Calculated properties

crystal & case & functional & remark & result \\
\hline
Br/Nb(110) with 6.5 Br atoms nm⁻² adsorbed on the originally clean surface & reaction 1/2 Br2(g) → Br(surface), A = 0.92 nm² per surface cell & r2SCAN+rVV10 & this method missed its lab check & cumulative average reaction energy up to this coverage, starting from zero -3.38 eV; mean reaction energy between 4.3 nm⁻² and this coverage -3.14 eV \\
silicon (110), monolayer hydrogen-terminated (one H per top Si atom), after 2.4 H per nm² are replaced by iodine & reaction H(surface) + 1/2 I2(g) → I(surface) + 1/2 H2(g), A = 1.25 nm² per surface cell & HSE06//r2SCAN+rVV10 & r2SCAN+rVV10 missed its lab check on metals & cumulative average reaction energy up to this coverage, starting from zero -0.69 eV \\
Cl-terminated Ge(111) (one Cl per top Ge atom) with 6.4 Cl per nm² additionally adsorbed & reaction Cl(g) → Cl(surface), A = 1.25 nm² per surface cell & rev-vdW-DF2//r2SCAN+rVV10 & r2SCAN+rVV10 missed its lab check on metals; a rebuilt layer, which a real surface needn't reach & cumulative average reaction energy up to this coverage, starting from zero -2.46 eV \\
O/ZrN(100) with 28.6 O atoms nm⁻² adsorbed on the originally clean surface & reaction 1/2 O2(g) → O(surface), A = 0.84 nm² per surface cell & r2SCAN+rVV10 & not checked against measurements; a rebuilt layer, which a real surface needn't reach; its electronic state is in doubt; the slab may be too thin & cumulative average reaction energy up to this coverage, starting from zero -3.38 eV; mean reaction energy between 19.1 nm⁻² and this coverage -2.73 eV \\
initially bare α-MoO3(010), after replacing 5.4 O per nm² by S & reaction O(surface) + H2S(g) → S(surface) + H2O(g), A = 1.29 nm² per surface cell & RPBE//r2SCAN+rVV10 & not checked against measurements; the slab may be too thin & cumulative average reaction energy up to this coverage, starting from zero 0.08 eV; mean reaction energy between 3.1 nm⁻² and this coverage 0.10 eV \\
(101) surface of α-cristobalite SiO$_2$ at an initial F coverage of 4.9 nm⁻², after substitution of 2 F for each of 1.8 O atoms per nm² & reaction O(surface) + 2 HF(g) → 2 F(surface) + H2O(g), A = 1.63 nm² per surface cell & RPBE//r2SCAN+rVV10 & not checked against measurements & cumulative average reaction energy up to this coverage, starting from zero -0.69 eV; mean reaction energy between 1.2 nm⁻² and this coverage -0.73 eV \\
GaN(0001) with a 3:4 F:top-layer Ga ratio, after substitution of 3.8 N nm⁻² by 3 F apiece & reaction N(surface) + 3 HF(g) → 3 F(surface) + NH3(g), A = 1.05 nm² per surface cell & r2SCAN+rVV10 & not checked against measurements; a rebuilt layer, which a real surface needn't reach; the polar slab has an unscreened field & cumulative average reaction energy up to this coverage, starting from zero -2.95 eV; mean reaction energy between 2.9 nm⁻² and this coverage -2.62 eV \\
O/Ag(111) with 10.4 O atoms nm⁻² adsorbed on the originally clean surface & reaction O(g) → O(surface), A = 0.86 nm² per surface cell & rev-vdW-DF2//r2SCAN+rVV10 & r2SCAN+rVV10 missed its lab check; a rebuilt layer, which a real surface needn't reach & cumulative average reaction energy up to this coverage, starting from zero -3.52 eV \\
initially bare amorphous-phase Al$_2$O$_3$ with 7.2 × 10¹⁴ S atoms/cm² incorporated in place of O & reaction O(surface) + H2S(g) → S(surface) + H2O(g), A = 1.11 nm² per surface cell & RPBE//r2SCAN+rVV10 & not checked against measurements; a rebuilt layer, which a real surface needn't reach; one patch of a glass that a learned potential made & cumulative average reaction energy up to this coverage, starting from zero 0.57 eV; mean reaction energy between 5.4 nm⁻² and this coverage 0.77 eV \\
Cl/Ru(10$\bar{1}$0) with 8.7 Cl atoms nm⁻² adsorbed on the originally clean surface & reaction HCl(g) → Cl(surface) + 1/2 H2(g), A = 0.92 nm² per surface cell & r2SCAN+rVV10 & this method missed its lab check; r2SCAN+rVV10's magnetism here may be an artefact & cumulative average reaction energy up to this coverage, starting from zero -1.64 eV \\
S/Rh(111) with 1.3 S atoms nm⁻² adsorbed on the originally clean surface & reaction 1/2 S2(g) → S(surface), A = 0.75 nm² per surface cell & RPBE//r2SCAN+rVV10 & r2SCAN+rVV10 missed its lab check; r2SCAN+rVV10's magnetism here may be an artefact & cumulative average reaction energy up to this coverage, starting from zero -2.61 eV \\
initially bare W(110), after adsorbing 10.6 S per nm² & reaction 1/2 S2(g) → S(surface), 0.85 nm² cell & rev-vdW-DF2//r2SCAN+rVV10 & r2SCAN+rVV10 missed its lab check & cumulative average reaction energy up to this coverage, starting from zero -3.18 eV; mean reaction energy between 7.1 nm⁻² and this coverage -2.19 eV \\